| compound | system | functional | remark | result |
|---|---|---|---|---|
| isolated neutral W–Bi atom pair | lowest state identified, atoms colliding head-on, vs. initial relative kinetic energy | scalar-relativistic LDA | not checked against measurements | distance of closest approach (at 300 eV) 1.037 Å; distance of closest approach (at 1000 eV) 0.788 Å; distance of closest approach (at 3000 eV) 0.594 Å |
| an isolated pair of neutral Ni and Pb atoms | lowest electronic state found, head-on collision, by centre-of-mass energy | scalar-relativistic MP2 | not checked against measurements; lacks spin-orbit coupling, which matters here | distance of closest approach (at 300 eV) 0.903 Å |
| isolated neutral Ti–Xe atom pair | lowest state identified, atoms colliding head-on, vs. initial relative kinetic energy | scalar-relativistic MP2 | not checked against measurements; less sure, as one determinant describes the pair poorly | distance of closest approach (at 3 eV) 2.180 Å; distance of closest approach (at 10 eV) 1.809 Å |
| isolated neutral Mg–In atom pair | lowest state identified, atoms colliding head-on, vs. initial relative kinetic energy | scalar-relativistic r2SCAN | not checked against measurements | distance of closest approach (at 1 eV) 2.194 Å; distance of closest approach (at 3 eV) 1.960 Å; distance of closest approach (at 10 eV) 1.604 Å; distance of closest approach (at 30 eV) 1.294 Å; distance of closest approach (at 100 eV) 1.007 Å; distance of closest approach (at 300 eV) 0.764 Å |
| isolated neutral Ru–Rh atom pair | lowest state identified, atoms colliding head-on, vs. initial relative kinetic energy | scalar-relativistic LDA | not checked against measurements | distance of closest approach (at 1 eV) 1.635 Å; distance of closest approach (at 3 eV) 1.588 Å; distance of closest approach (at 10 eV) 1.481 Å; distance of closest approach (at 30 eV) 1.327 Å; distance of closest approach (at 100 eV) 1.116 Å; distance of closest approach (at 300 eV) 0.908 Å |
| isolated neutral Ba–Tl atom pair | lowest state identified, atoms colliding head-on, vs. initial relative kinetic energy | scalar-relativistic MP2 | not checked against measurements | distance of closest approach (at 300 eV) 1.055 Å; distance of closest approach (at 1000 eV) 0.791 Å; distance of closest approach (at 3000 eV) 0.580 Å |
| isolated neutral Cd–W atom pair | lowest state identified, atoms colliding head-on, vs. initial relative kinetic energy | scalar-relativistic ωB97M-V | not checked against measurements; lacks spin-orbit coupling, which matters here | distance of closest approach (at 1 eV) 2.274 Å; distance of closest approach (at 3 eV) 2.085 Å; distance of closest approach (at 10 eV) 1.810 Å; distance of closest approach (at 30 eV) 1.527 Å; distance of closest approach (at 100 eV) 1.222 Å |
| isolated neutral Mo–In atom pair | lowest state identified, atoms colliding head-on, vs. initial relative kinetic energy | scalar-relativistic MP2 | not checked against measurements; less sure, as one determinant describes the pair poorly | distance of closest approach (at 10 eV) 1.777 Å; distance of closest approach (at 30 eV) 1.506 Å |
| isolated neutral Ir–Pt atom pair | lowest state identified, atoms colliding head-on, vs. initial relative kinetic energy | scalar-relativistic r2SCAN | not checked against measurements; lacks spin-orbit coupling, which matters here | distance of closest approach (at 1 eV) 1.829 Å; distance of closest approach (at 3 eV) 1.770 Å; distance of closest approach (at 10 eV) 1.647 Å; distance of closest approach (at 30 eV) 1.472 Å; distance of closest approach (at 100 eV) 1.236 Å; distance of closest approach (at 300 eV) 1.011 Å |
| an isolated pair of neutral Mn and Fe atoms | lowest electronic state found, head-on collision, by centre-of-mass energy | scalar-relativistic Hartree-Fock | not checked against measurements | distance of closest approach (at 3000 eV) 0.3551 Å |
| an isolated pair of neutral B and Cl atoms | lowest electronic state found, head-on collision, by centre-of-mass energy | scalar-relativistic r2SCAN | not checked against measurements | distance of closest approach (at 1 eV) 1.243 Å; distance of closest approach (at 3 eV) 1.200 Å; distance of closest approach (at 10 eV) 1.097 Å; distance of closest approach (at 30 eV) 0.941 Å; distance of closest approach (at 100 eV) 0.704 Å; distance of closest approach (at 300 eV) 0.4694 Å |
| an isolated pair of neutral Cl and Hf atoms | lowest electronic state found, head-on collision, by centre-of-mass energy | scalar-relativistic MP2 | not checked against measurements | distance of closest approach (at 300 eV) 0.817 Å; distance of closest approach (at 1000 eV) 0.583 Å; distance of closest approach (at 3000 eV) 0.4139 Å |
| isolated neutral H–Lu atom pair | lowest state identified, atoms colliding head-on, vs. initial relative kinetic energy | scalar-relativistic PBE0 | not checked against measurements | distance of closest approach (at 1 eV) 1.254 Å; distance of closest approach (at 3 eV) 1.164 Å; distance of closest approach (at 10 eV) 0.979 Å; distance of closest approach (at 30 eV) 0.761 Å; distance of closest approach (at 100 eV) 0.537 Å; distance of closest approach (at 300 eV) 0.3633 Å |
| an isolated pair of neutral Br and W atoms | lowest electronic state found, head-on collision, by centre-of-mass energy | scalar-relativistic LDA | not checked against measurements; lacks spin-orbit coupling, which matters here | distance of closest approach (at 1 eV) 1.804 Å; distance of closest approach (at 3 eV) 1.742 Å; distance of closest approach (at 10 eV) 1.608 Å; distance of closest approach (at 30 eV) 1.414 Å; distance of closest approach (at 100 eV) 1.157 Å |
| isolated neutral B–C atom pair | lowest state identified, atoms colliding head-on, vs. initial relative kinetic energy | scalar-relativistic MP2 | not checked against measurements; less sure, as one determinant describes the pair poorly | distance of closest approach (at 10 eV) 0.896 Å; distance of closest approach (at 30 eV) 0.734 Å |
| isolated neutral Ti–Bi atom pair | lowest state identified, atoms colliding head-on, vs. initial relative kinetic energy | scalar-relativistic MP2 | not checked against measurements; lacks spin-orbit coupling, which matters here | distance of closest approach (at 1 eV) 2.068 Å; distance of closest approach (at 3 eV) 1.907 Å; distance of closest approach (at 10 eV) 1.732 Å; distance of closest approach (at 30 eV) 1.477 Å; distance of closest approach (at 100 eV) 1.176 Å |
| an isolated pair of neutral H and Se atoms | lowest electronic state found, head-on collision, by centre-of-mass energy | scalar-relativistic CCSD(T) | not checked against measurements | distance of closest approach (at 1 eV) 1.036 Å; distance of closest approach (at 3 eV) 0.978 Å; distance of closest approach (at 10 eV) 0.853 Å; distance of closest approach (at 30 eV) 0.682 Å; distance of closest approach (at 100 eV) 0.462 Å; distance of closest approach (at 300 eV) 0.2947 Å |
| isolated neutral I–Cs atom pair | lowest state identified, atoms colliding head-on, vs. initial relative kinetic energy | scalar-relativistic r2SCAN | not checked against measurements | distance of closest approach (at 1000 eV) 0.753 Å; distance of closest approach (at 3000 eV) 0.539 Å |
| isolated neutral Br–Ag atom pair | lowest state identified, atoms colliding head-on, vs. initial relative kinetic energy | scalar-relativistic PBE0 | not checked against measurements | distance of closest approach (at 1 eV) 1.842 Å; distance of closest approach (at 3 eV) 1.761 Å; distance of closest approach (at 10 eV) 1.598 Å; distance of closest approach (at 30 eV) 1.385 Å; distance of closest approach (at 100 eV) 1.126 Å; distance of closest approach (at 300 eV) 0.900 Å |
| isolated neutral Mg–Re atom pair | lowest state identified, atoms colliding head-on, vs. initial relative kinetic energy | scalar-relativistic LDA | not checked against measurements | distance of closest approach (at 300 eV) 0.766 Å; distance of closest approach (at 1000 eV) 0.542 Å; distance of closest approach (at 3000 eV) 0.375 Å |
| an isolated pair of neutral He and Nb atoms | lowest electronic state found, head-on collision, by centre-of-mass energy | scalar-relativistic CCSD(T) | not checked against measurements | distance of closest approach (at 1 eV) 1.608 Å; distance of closest approach (at 3 eV) 1.403 Å; distance of closest approach (at 10 eV) 1.155 Å; distance of closest approach (at 30 eV) 0.903 Å; distance of closest approach (at 100 eV) 0.639 Å; distance of closest approach (at 300 eV) 0.4423 Å |
| isolated neutral Pd–Pb atom pair | lowest state identified, atoms colliding head-on, vs. initial relative kinetic energy | scalar-relativistic MP2 | not checked against measurements; lacks spin-orbit coupling, which matters here | distance of closest approach (at 1 eV) 1.943 Å; distance of closest approach (at 3 eV) 1.873 Å; distance of closest approach (at 10 eV) 1.724 Å; distance of closest approach (at 30 eV) 1.530 Å; distance of closest approach (at 100 eV) 1.268 Å |
| isolated neutral P–Ta atom pair | lowest state identified, atoms colliding head-on, vs. initial relative kinetic energy | scalar-relativistic LDA | not checked against measurements; lacks spin-orbit coupling, which matters here | distance of closest approach (at 1 eV) 1.634 Å; distance of closest approach (at 3 eV) 1.589 Å; distance of closest approach (at 10 eV) 1.476 Å; distance of closest approach (at 30 eV) 1.288 Å; distance of closest approach (at 100 eV) 1.033 Å |
| isolated neutral Cu–Bi atom pair | lowest state identified, atoms colliding head-on, vs. initial relative kinetic energy | scalar-relativistic PBE0 | not checked against measurements; lacks spin-orbit coupling, which matters here | distance of closest approach (at 1 eV) 1.923 Å; distance of closest approach (at 3 eV) 1.821 Å; distance of closest approach (at 10 eV) 1.632 Å; distance of closest approach (at 30 eV) 1.412 Å; distance of closest approach (at 100 eV) 1.150 Å |
| isolated neutral O–Rb atom pair | lowest state identified, atoms colliding head-on, vs. initial relative kinetic energy | scalar-relativistic LDA | not checked against measurements | distance of closest approach (at 1 eV) 1.486 Å; distance of closest approach (at 3 eV) 1.406 Å; distance of closest approach (at 10 eV) 1.245 Å; distance of closest approach (at 30 eV) 1.058 Å; distance of closest approach (at 100 eV) 0.841 Å; distance of closest approach (at 300 eV) 0.637 Å |
| isolated neutral V–Ru atom pair | lowest state identified, atoms colliding head-on, vs. initial relative kinetic energy | scalar-relativistic r2SCAN | not checked against measurements; r2SCAN's free V atom has a configuration that isn't the lowest in CCSD(T) | distance of closest approach (at 1 eV) 1.490 Å; distance of closest approach (at 3 eV) 1.447 Å; distance of closest approach (at 10 eV) 1.347 Å; distance of closest approach (at 30 eV) 1.201 Å; distance of closest approach (at 100 eV) 0.993 Å |
| isolated neutral Cr–Mn atom pair | lowest state identified, atoms colliding head-on, vs. initial relative kinetic energy | scalar-relativistic ωB97M-V | not checked against measurements | distance of closest approach (at 1 eV) 1.892 Å; distance of closest approach (at 3 eV) 1.611 Å; distance of closest approach (at 10 eV) 1.282 Å; distance of closest approach (at 30 eV) 1.094 Å; distance of closest approach (at 100 eV) 0.878 Å; distance of closest approach (at 300 eV) 0.688 Å |
| isolated neutral Fe–W atom pair | lowest state identified, atoms colliding head-on, vs. initial relative kinetic energy | scalar-relativistic MP2 | not checked against measurements; lacks spin-orbit coupling, which matters here; less sure, as one determinant describes the pair poorly | distance of closest approach (at 100 eV) 1.030 Å |
| isolated neutral Cr–Fe atom pair | lowest state identified, atoms colliding head-on, vs. initial relative kinetic energy | scalar-relativistic PBE0 | not checked against measurements | distance of closest approach (at 1 eV) 1.795 Å; distance of closest approach (at 3 eV) 1.544 Å; distance of closest approach (at 10 eV) 1.277 Å; distance of closest approach (at 30 eV) 1.099 Å; distance of closest approach (at 100 eV) 0.886 Å; distance of closest approach (at 300 eV) 0.691 Å |
| isolated neutral F–Lu atom pair | lowest state identified, atoms colliding head-on, vs. initial relative kinetic energy | scalar-relativistic ωB97M-V | not checked against measurements | distance of closest approach (at 1000 eV) 0.4883 Å; distance of closest approach (at 3000 eV) 0.3341 Å |
| isolated neutral Al–In atom pair | lowest state identified, atoms colliding head-on, vs. initial relative kinetic energy | scalar-relativistic ωB97M-V | not checked against measurements | distance of closest approach (at 1 eV) 2.012 Å; distance of closest approach (at 3 eV) 1.855 Å; distance of closest approach (at 10 eV) 1.590 Å; distance of closest approach (at 30 eV) 1.304 Å; distance of closest approach (at 100 eV) 1.015 Å; distance of closest approach (at 300 eV) 0.781 Å |
| isolated neutral Zr–Pt atom pair | lowest state identified, atoms colliding head-on, vs. initial relative kinetic energy | scalar-relativistic PBE0 | not checked against measurements; lacks spin-orbit coupling, which matters here | distance of closest approach (at 1 eV) 1.740 Å; distance of closest approach (at 3 eV) 1.691 Å; distance of closest approach (at 10 eV) 1.576 Å; distance of closest approach (at 30 eV) 1.408 Å; distance of closest approach (at 100 eV) 1.175 Å |